Computed values

Calculations on a neutral V_Ge center (site 2 of 15) in Ge15C [P1] (periodic cell with 32 atoms) with SOGGA11 yield a density of states within about 0.4 eV of the Fermi energy of 0.200 states/eV per atom.